Simulation summary

We ran rev-vdW-DF2 on HSbS₂ in C2/m and found that its volume is 20.9 Å³/atom.
When HfSn₂TiS₈ in C2/m (+2.4% biaxial strain in the (001) plane) is calculated with HSE06, the lattice constant a is 12.74 Å, the lattice constant b is 7.499 Å, the lattice constant c is 7.123 Å, the density is 4.253 g/cm³, the mean distance to the nearest neighbour is 2.500 Å and the shortest distance from Ti to its first shell of neighbours is 2.445 Å.
We ran HSE06 on Cu₃AgZn in C2/c and found that its theoretical band gap is 0.00 eV.
We ran r2SCAN on WCo3 in P-6m2 (remark: doubtful) and found that its energy of formation is 0.29 eV/atom.
When PdAuSn₄ in P4/mmm is calculated with PBEsol, the energy of formation is -0.29 eV/atom.
We ran r2SCAN on Cd₃Zn₂Te₅ in I4̄m2 and found that its hole mass (harmonic mean over directions) is 0.219 m_e.
When Mn₅Ga in Cmmm is calculated with MACE-MPA-0 (machine-learned potential) (remark: doubtful: it relaxed to a cell whose proportions differ from the given one's by over 8%), the energy of formation is -0.07 eV/atom.
When Nb₅Ir in Cmmm (at 12 GPa) is calculated with r2SCAN, the longest distance from Nb to its first shell of neighbours is 2.793 Å and the change in volume is -4.966 %.
When TaTi₃Co₁₂ in Immm (at 4.5 GPa) is calculated with r2SCAN (remark: doubtful), the density of states within about 0.4 eV of the Fermi level is 0.807 states/eV per atom, the spin polarisation near the Fermi level is -66.84 % and the largest spin moment on one atom is 1.542 μB.
We ran PBEsol on VSi4 in Im-3m and found that its energy of formation is -0.02 eV/atom.
When VRu₂TiN₄ in P3m1 is calculated with PET-OMat-S (machine-learned potential) (remark: without LO-TO splitting), the top optical phonon is 655 cm-1.
We ran MACE-MPA-0 (machine-learned potential) on Y₆NbSe₁₂ in R3̄ and found that its volume is 27.1 Å³/atom.
We ran r2SCAN on BaVF₆ in R3̄ (remark: doubtful) and found that its mean electron mass is 8.49 m_e.
We ran HSE06 on La₂PbZrO₆ in R3 and found that its energy of formation is -3.06 eV/atom.
We ran LDA on ZrTi₂SnS₈ in C2/m (+4.5% shear strain between [010] and [001]) and found that its theoretical band gap is 0.00 eV.
We ran AM05 on CoNi2Al8 in P-1 (on the lattice of CoNi2Sn8) and found that its density of states within about 0.4 eV of the Fermi level is 0.623 states/eV per atom.
When SrAuSn₂ in Cmcm (+2% uniaxial strain along [100]) is calculated with r2SCAN+D3(BJ), the density of states within about 0.2 eV of the Fermi level is 0.309 states/eV per atom.
We ran PBEsol on Zr₂TaVGe₂ in Immm and found that its lowest optical phonon at the zone centre (negative if imaginary) is 119.9 cm⁻¹.
When TlIF₆ in R3̄m is calculated with LDA, the hole mass (harmonic mean over directions) is 3.368 m_e.
We ran SevenNet-l3i5 (machine-learned potential) on AsNO in I212121 and found that its shear modulus (Hill average) is 25.42 GPa, its Young's modulus (Hill average) is 62.97 GPa, its Poisson's ratio (Hill average) is 0.239, its longitudinal speed of sound in a polycrystal is 4.487 km/s, its transverse speed of sound in a polycrystal is 2.628 km/s and its elastic Debye temperature is 345.9 K.
We ran LDA on Co₂Pd₂GeSi in P4mm (remark: doubtful) and found that its energy of formation is -0.19 eV/atom.
We ran r2SCAN on Cu8Ga in I4/mmm and found that its volume is 11.8 Å³/atom.
When LaHg₂Tl in Fm3̄m is calculated with r2SCAN, the Poisson's ratio (Hill average) is 0.407, the longitudinal speed of sound in a polycrystal is 2.461 km/s, the transverse speed of sound in a polycrystal is 0.977 km/s and the elastic Debye temperature is 110.1 K.
We ran HSE06 on MgK₂SiSe₄ in I4̄2m and found that its theoretical band gap is 2.10 eV.
We ran HSE06 on Ta3NbSn2Se12 in P1 and found that its energy of formation is -0.60 eV/atom.
When Sn6Ge5Si5 in P3m1 is calculated with PET-OMat-S+D3(BJ) (machine-learned potential), the energy of formation is 0.11 eV/atom.
When Al₂Te₂ClBr in Cm is calculated with HSE06+D3, the lattice constant a is 15.36 Å, the lattice constant b is 4.063 Å, the lattice constant c is 6.544 Å, the density is 3.455 g/cm³, the mean distance to the nearest neighbour is 2.337 Å and the β of the conventional cell is 92.16 °.
We ran TM on TiNiCuAl in P3̄m1 (on the lattice of HfNiCuAl) and found that its density of states within about 0.2 eV of the Fermi level is 0.560 states/eV per atom.
We ran r2SCAN+D3(BJ) on C₅H₅Br₂N in Pca2₁ (at 1.5 GPa) and found that its theoretical smallest direct gap is 2.668 eV.
We ran PET-OMat-S (machine-learned potential) on RuCo₃GeSi₃ in R3 (remark: without LO-TO splitting) and found that its top optical phonon is 402 cm-1.
When Sr2CdPBi in P4/mmm is calculated with TM, the volume is 32.6 Å³/atom.
When HfPtVS6 in P-31m is calculated with r2SCAN+D3(BJ), the net moment is 0.11 μB/atom.